{"formula": "niobium disilicide (NbSi₂)", "sg": "P6₂22", "case": "migration of the B interstitial, at the highest saddle for in-plane diffusion in (001), B coordinated by 2 Si and 1 Nb, host Si displaced off lattice sites", "xc": "DFT-r2SCAN", "vibrational quantum of B for the lower of two modes orthogonal to the reaction coordinate (rigid host) [meV]": 52, "upper local-mode energy ħω_⊥ of boron transverse to the path (frozen host) [meV]": 103}